Calculated properties

Crystal  Space group  Case  Theory  Computed smallest direct gap [eV]  lab value
paraelectric LiNbO3  R-3c  -1.5% biaxial strain in the (0001) plane  HSE06@PBE  4.742  unstrained LiNbO3 (R3c): smallest direct gap = 3.9 eV (single crystal, 298 K, direct transition)
AlBN₂  P3m1  -  GW (G0W0 from PBE)  6.495  -
Al₄InP₂As₃  R3m  under uniaxial strain of +1% in the [0001] direction  GGA-PBEsol  1.041  -
HfS₂  P3̄m1  keeping the HfSe₂ lattice  HSE  2.866  -